Computed values

ScZrAu2Ga2 (P-6m2) / DFT-r2SCAN / principal EFG component V_zz at the Au site: 25.5 ×10²¹ V/m² / asymmetry parameter η of the Au EFG tensor: 0.00 / Au quadrupolar coupling constant C_Q (absolute value): 337 MHz / highest pure quadrupole resonance frequency of gold: 169 MHz